Calculated properties

| compound | system | functional | remark | result |
|---|---|---|---|---|
| reaction dmpd* + O* → CH3C(CH)CHC(CH2)CH3* + OH* on Ru(0001) | dmpd: 2,4-dimethylpentadienyl | harmonic transition-state theory on rev-vdW-DF2 | this method missed its lab check on barriers | log10 k_fwd (s⁻¹ per site, unit coverages) at 200 °C -1.0; log10 k_fwd (s⁻¹ per site, unit coverages) at 300 °C 1.5; log10 k_fwd (s⁻¹ per site, unit coverages) at 400 °C 3.2; log10 of the reverse rate constant in s⁻¹ at 300 °C, per site at unit coverages 3.9 |
| CH3CHCHC* → CH2CHCHC* + H* on Ir(111) | - | harmonic transition-state theory on RPBE//rev-vdW-DF2 | - | 200 °C forward rate constant, log10(k/s⁻¹) 4.9; 300 °C forward rate constant, log10(k/s⁻¹) 6.3; 400 °C forward rate constant, log10(k/s⁻¹) 7.3; log10 of the reverse rate constant in s⁻¹ at 300 °C, per site at unit coverages 5.4 |
| O–Si bond cleavage in adsorbed SiO on Mo(111), leaving O* and Si* | - | harmonic transition-state theory on optB88-vdW//rev-vdW-DF2 | the same calculation in rev-vdW-DF2 missed its lab check on barriers | 200 °C forward rate constant, log10(k/s⁻¹) 8.0; 300 °C forward rate constant, log10(k/s⁻¹) 8.9; 400 °C forward rate constant, log10(k/s⁻¹) 9.4; log10 of the reverse rate constant in s⁻¹ at 300 °C, per site at unit coverages 5.7; log10 of the fraction of gas-phase collisions with the surface that lead to reaction at 300 °C 0.0 |
| the reaction BF* + H* → HF* + B* on Rh(111) | - | harmonic transition-state theory on RPBE//rev-vdW-DF2 | - | log10 k_fwd (s⁻¹ per site, unit coverages) at 200 °C -12.7; log10 k_fwd (s⁻¹ per site, unit coverages) at 300 °C -8.1; log10 k_fwd (s⁻¹ per site, unit coverages) at 400 °C -4.9; log10 of the reverse rate constant in s⁻¹ at 300 °C, per site at unit coverages 8.6 |
| reaction Co(Cp)* + O* → Co(cyclo[CCHCHCHCH])* + OH* on Co(0001) | - | harmonic transition-state theory on optB88-vdW//rev-vdW-DF2 | the same calculation in rev-vdW-DF2 missed its lab check on barriers | log10 k_fwd (s⁻¹ per site, unit coverages) at 200 °C -2.5; log10 k_fwd (s⁻¹ per site, unit coverages) at 300 °C 0.1; log10 k_fwd (s⁻¹ per site, unit coverages) at 400 °C 2.0; log10 of the reverse rate constant in s⁻¹ at 300 °C, per site at unit coverages 5.0 |
| the reaction WOF4* + H* → WOF3* + HF* on Si-terminated tetragonal WSi2(112) | - | harmonic transition-state theory on rev-vdW-DF2 | this method missed its lab check on barriers | log10 k_fwd (s⁻¹ per site, unit coverages) at 200 °C -2.8; log10 k_fwd (s⁻¹ per site, unit coverages) at 300 °C -0.1; log10 k_fwd (s⁻¹ per site, unit coverages) at 400 °C 1.8; log10 of the reverse rate constant in s⁻¹ at 300 °C, per site at unit coverages -3.1 |
| reaction N2* → 2 N* on N/Ti-terminated TiN(100) | - | harmonic transition-state theory on RPBE//rev-vdW-DF2 | a much lower path may exist | 200 °C forward rate constant, log10(k/s⁻¹) -31.0; 300 °C forward rate constant, log10(k/s⁻¹) -23.6; 400 °C forward rate constant, log10(k/s⁻¹) -18.4; log10 of the reverse rate constant in s⁻¹ at 300 °C, per site at unit coverages 3.5; log10 of the fraction of gas-phase collisions with the surface that lead to reaction at 300 °C -38.1 |
| TiI4* + AlI3* -> AlI4* + TiI3* on Al-terminated Al3Ti (110) | - | harmonic transition-state theory on r2SCAN+rVV10//rev-vdW-DF2 | the same calculation in rev-vdW-DF2 missed its lab check on barriers; may include the slab's own magnetism; the program warned about an electronic state; close to its periodic image, so may depend on the cell's size; only an estimate, as no saddle converged; further bonds break past the saddle | log10 k_fwd (s⁻¹ per site, unit coverages) at 200 °C -4.5; log10 k_fwd (s⁻¹ per site, unit coverages) at 300 °C -1.4; log10 k_fwd (s⁻¹ per site, unit coverages) at 400 °C 0.8 |
| reaction Ni(iPr-amd)* → Ni* + iPr-amd* on Si-terminated NiSi2(111) | iPr-amd: N,N'-diisopropylacetamidinate | harmonic transition-state theory on RPBE//rev-vdW-DF2 | the surface itself rearranges; the barrier may be too low, as DFT didn't follow the whole path | 200 °C forward rate constant, log10(k/s⁻¹) -1.5; 300 °C forward rate constant, log10(k/s⁻¹) 1.1; 400 °C forward rate constant, log10(k/s⁻¹) 2.9; log10 of the reverse rate constant in s⁻¹ at 300 °C, per site at unit coverages 6.2 |
| reaction NH* → H* + N* on Si/Ti-terminated C54-TiSi2(131) (axes a < b < c) | - | harmonic transition-state theory on optB88-vdW//rev-vdW-DF2 | the same calculation in rev-vdW-DF2 missed its lab check on barriers | 200 °C forward rate constant, log10(k/s⁻¹) -2.9; 300 °C forward rate constant, log10(k/s⁻¹) -0.1; 400 °C forward rate constant, log10(k/s⁻¹) 1.9; log10 of the reverse rate constant in s⁻¹ at 300 °C, per site at unit coverages 0.8 |
| reaction CHC* → C2* + H* on Si-terminated ZrSi2(021) (axes c < a < b) | - | harmonic transition-state theory on RPBE//rev-vdW-DF2 | - | 200 °C forward rate constant, log10(k/s⁻¹) 0.4; 300 °C forward rate constant, log10(k/s⁻¹) 2.7; 400 °C forward rate constant, log10(k/s⁻¹) 4.3; log10 of the reverse rate constant in s⁻¹ at 300 °C, per site at unit coverages 2.2 |
| HCN(ads) → CH(ads) + N(ads) on Si-terminated tetragonal MoSi2(112) | - | harmonic transition-state theory on r2SCAN+rVV10//rev-vdW-DF2 | the same calculation in rev-vdW-DF2 missed its lab check on barriers; the surface itself rearranges | 200 °C forward rate constant, log10(k/s⁻¹) 1.9; 300 °C forward rate constant, log10(k/s⁻¹) 3.9; 400 °C forward rate constant, log10(k/s⁻¹) 5.3; log10 of the reverse rate constant in s⁻¹ at 300 °C, per site at unit coverages -4.9; log10 of the fraction of gas-phase collisions with the surface that lead to reaction at 300 °C 0.0 |
| cleavage of Al(C2H5)3* into Al(C2H5)2* and C2H5* on the aluminum-terminated (001) face of theta-CuAl2 already bearing 6.2 adsorbed C2H5 per square nanometer | simulation cell of 1.46 nm² in the surface plane | harmonic transition-state theory on rev-vdW-DF2 | this method missed its lab check on clean surfaces' barriers; the surface itself rearranges; the layer rearranges into a higher form than its reference, and a lower one may exist; may be too fast, as any rise to the separated fragments isn't counted | 200 °C forward rate constant, log10(k/s⁻¹) -15.7; 300 °C forward rate constant, log10(k/s⁻¹) -11.5; 400 °C forward rate constant, log10(k/s⁻¹) -8.5; log10 of the reactive sticking probability at 300 °C, assuming no blocking by the layer -24.0 |
| reaction HCOOH* + I* → HCOO* + HI* on the Cu(111) surface | - | harmonic transition-state theory on rev-vdW-DF2 | this method missed its lab check on barriers | log10 k_fwd (s⁻¹ per site, unit coverages) at 200 °C 1.5; log10 k_fwd (s⁻¹ per site, unit coverages) at 300 °C 3.4; log10 k_fwd (s⁻¹ per site, unit coverages) at 400 °C 4.7; log10 of the reverse rate constant in s⁻¹ at 300 °C, per site at unit coverages 12.6 |
| splitting of surface-bound SiFI into surface-bound SiI and one fluorine adatom on the nickel/silicon-terminated (010) face of NiSi (b the shortest axis, c the longest) | - | harmonic transition-state theory on r2SCAN+rVV10//rev-vdW-DF2 | the same calculation in rev-vdW-DF2 missed its lab check on barriers; a much lower path may exist | 200 °C forward rate constant, log10(k/s⁻¹) -0.7; 300 °C forward rate constant, log10(k/s⁻¹) 1.6; 400 °C forward rate constant, log10(k/s⁻¹) 3.3; log10 of the reverse rate constant in s⁻¹ at 300 °C, per site at unit coverages 0.1 |
| elementary step Ta(CH3)Cl4* + * → TaCl4* + CH3* on Al-terminated Al3Ta(110) | - | harmonic transition-state theory on r2SCAN+rVV10//rev-vdW-DF2 | the same calculation in rev-vdW-DF2 missed its lab check on barriers | 200 °C forward rate constant, log10(k/s⁻¹) 5.0; 300 °C forward rate constant, log10(k/s⁻¹) 6.2; 400 °C forward rate constant, log10(k/s⁻¹) 7.0 |